Simulation summary

In2 Pd3 Zn1 (#164), wavelength: 633, thickness: 10 / PBEsol / CIE b* 8 / chroma C* 24 / flat-surface solar absorptance 28 % / visible light transmittance of a film 10 nm thick 61 % / bandwidth of hyperbolic dispersion 0.00 eV / 633 nm reflectivity contrast between light polarizations 3 points